According to DFT (r2SCAN), amorphous La2Si2O7 with one added Ni atom (charge 0 e, most stable site in each amorphous cell, cell-averaged) (remark: a learned potential made the glass) has an electrons lost by Ni according to Bader charge analysis of 0.18 e and a total magnetization of 0.0 μ_B.

At the DFT (r2SCAN) level, the Ni_Nb defect in NbB2 in P6/mmm shows a QTAIM atomic charge q(Ni) of 0.29 e, a local magnetic moment on Ni of 0 μ_B, a trace of the relaxation volume tensor of -1.2 Å^3 and a shortest nickel-boron distance of 2.07 angstrom.

At the DFT (r2SCAN) level, Ni migration by the vacancy mechanism in TiSi in Pnma (on Si's site, paired with a vacancy of Si, axes b < c < a) shows a Bader charge on Ni in the most stable configuration of -1.52 e, a magnetic moment of Ni in the lowest-energy state of 0.03 μ_B, a ΔV_rel (ground state) of -4.1 Å^3, a minimum Ni-Si distance in the ground state of 2.30 angstrom and a minimum Ni-Ti distance in the ground state of 2.50 angstrom.

According to DFT (r2SCAN), amorphous LaAlO3 with one added Ni atom (charge +1 e, most stable site in each amorphous cell, cell-averaged) (remark: a learned potential made the glass) has an electrons lost by Ni according to Bader charge analysis of 0.67 e and a total magnetization of 1 μ_B.

According to DFT (r2SCAN), an extra Ni atom in amorphous SiOCN with 11% H (charge 0, mean over cells' lowest sites) (remark: the glass is a bond-switching model) has an electrons lost by Ni according to Bader charge analysis of -0.02 e and a total magnetization of 0.0 μ_B.

According to DFT (r2SCAN), an extra Ni atom in organosilicate glass (SiCOH) with one methyl group to each Si (charge -1, mean over cells' lowest sites) (remark: the glass is a bond-switching model) has an electrons lost by Ni according to Bader charge analysis of 0.19 e and a total magnetization of 1 μ_B.